formula	space group	lab value	method	lattice constant a [Å]	lattice constant c [Å]	density [g/cm³]	mean distance to the nearest neighbour [Å]	mean distance from Al to its 12 nearest neighbours [Å]
AlPt	P4/mmm	AlPt (P213): density 12.8 g/cm³ (X-ray)	r²SCAN	3.091	3.019	12.79	2.656	2.789